a-Al2O3 (7.2 OH/nm²), reaction O-H* + Mo(NMe2)4 → O-Mo(NMe2)3* + HNMe2 (Mo(NMe2)4 = tetrakis(dimethylamido)molybdenum) at a full inhibitor layer of aniline (bound by aniline + OH* → C6H6N* + H2O; 4.5 per nm²), less one molecule per cell,, A = 1.11 nm² per cell by rev-vdW-DF2//r²SCAN+rVV10 (remark: not checked against measurements; from a constrained structure, not a true saddle; one patch of a glass that a learned potential made; the slab has a lower form) => transition-state energy (relative to the separated reactants) 4.66 eV, activation barrier (from the adsorbed state) 5.27 eV, shift of the transition-state energy by the inhibitor (inhibited less uninhibited surface, each at its best site) 5.55 eV
hcp-Ru(0001) slab with one C atom adsorbed per supercell, lateral cell area of 101 Å² by PBEsol + Boltzmann transport (remark: the same calculation in r2SCAN missed its lab check) => diffuseness 1 - p of electron scattering (share of drift momentum lost, 0 if specular) 0.413, added resistivity times thickness per surface of a thick film 2.97 μΩ cm nm, diffuse-scattering cross-section per defect 38.4 Å², rise in resistivity times thickness over the clean surface's, scaled to one defect per nm² 2.76 μΩ cm nm
gaseous IrCp(CO)(PF3), name: carbonyl(cyclopentadienyl)(trifluorophosphine)iridium by ωB97X-D3(BJ) => Hirshfeld charge on the Ir atom -0.03 e, Hirshfeld charge on the cyclopentadienyl ligand 0.07 e, Hirshfeld charge on the carbonyl ligand -0.05 e, Hirshfeld charge on the trifluorophosphine ligand 0.01 e
amorphous multicomponent oxide with In, Ga and Zn cations in a mole ratio of 3:1:2, Ga atom (with a share of the trapped electrons; neighbours O at 1.88, 1.88 and 1.94 Å; nearest metal In at 2.84 Å; 1.5 Å from the defect) at an O vacancy (charge 0; the missing O was bonded to 2 In and 1 Ga; nearest metals Ga at 1.5 Å, In at 1.8 Å, In at 2.5 Å, Ga at 3.4 Å and Zn at 3.5 Å) by HSE06 ΔSCF on r²SCAN geometries (remark: not checked against measurements; a learned potential made the glass) => core-level Ga 2p binding-energy shift (relative to its element's mean in the defect-free film) -0.13 eV
self-trapped holes (a peroxide at charge +2) in amorphous Ga-Zn oxide (Ga:Zn = 5:1), on atoms within a few Å of an O site at the top of the valence band, originally bonded to Ga at 1.90 Å, Ga at 1.90 Å, Zn at 2.07 Å, Ga at 2.29 Å by DFT-r2SCAN (remark: a learned potential made the glass; not checked against measurements, and a related check on crystals missed; a single hole may be bound too weakly; one site in one model; the holes would rather be in the valence band) => transition level below conduction band (+1/0) 2.34 eV, transition level above valence band (+1/0) -0.09 eV
F at the Rh Σ3 (112)[1-10] symmetric tilt GB (fcc), solute coverage of one atom per 0.71 nm² by DFT-r2SCAN (remark: only its sign was checked against measurements) => Rice-Wang change in the work of separation per solute atom (negative if embrittling) (solute left where the cleavage finds it) -1.64 eV, change in the work of separation per area (solute left where the cleavage finds it) -0.37 J/m²
short-circuited Pt(001)/PbTiO3(001)/Pt(001) capacitor with a tetragonal P4mm film, 17 cation planes thick, ending in TiO2, fcc Pt strained to fit the film, abrupt single-domain model, with Nb in place of all the outermost cations at its top interface, polarized toward the top interface by RPBE on r²SCAN+rVV10 geometries (remark: the same calculation in HSE06 missed its lab check) => electron barrier (interface that the polarization points away from) 0.76 eV, electron barrier (interface that the polarization points toward) 0.60 eV, hole barrier (interface that the polarization points away from) 1.02 eV, hole barrier (interface that the polarization points toward) 1.18 eV
electron-induced heterolytic cleavage BO2 → BO⁻ + O⁺ in the gas phase by ωB97M-V//ωB97X-D3(BJ) (remark: not checked against measurements; unsure, as CCSD(T) disagrees) => thermochemical threshold energy at 0 K 16.80 eV